Calculated properties

When the reaction Mo((CH3)3CN)(N(CH3)2)* → Mo((CH3)3CN)* + N(CH3)2* on Mo(110) is calculated with harmonic transition-state theory on r2SCAN+rVV10//rev-vdW-DF2 (remark: the same calculation in rev-vdW-DF2 missed its lab check on barriers), the base-10 logarithm of the forward reaction rate constant in s⁻¹ at 200 °C is 5.7, the base-10 logarithm of the forward reaction rate constant in s⁻¹ at 300 °C is 7.0 and the base-10 logarithm of the forward reaction rate constant in s⁻¹ at 400 °C is 7.9.
We ran harmonic transition-state theory on rev-vdW-DF2 on scission of surface-bound RuCl(CO)₃ into surface-bound RuCl(CO)₂ and CO on Ru(0001) (remark: this method missed its lab check on barriers; an earlier saddle may be higher) and found that its base-10 logarithm of the forward reaction rate constant in s⁻¹ at 200 °C is 7.8, its base-10 logarithm of the forward reaction rate constant in s⁻¹ at 300 °C is 9.0, its base-10 logarithm of the forward reaction rate constant in s⁻¹ at 400 °C is 9.8 and its log10 of the reverse rate constant in s⁻¹ at 300 °C, per site at unit coverages is 9.9.